{"compound": "O-vacancy defect in a-InGaZnO4 cooled at 270 K ps⁻¹", "method": "HSE06", "remark": "a learned potential made the glass; not checked against measurements", "standard deviation over sites of the lowest single-hop barrier (charge +2, the vacancy moves) [eV]": 0.32}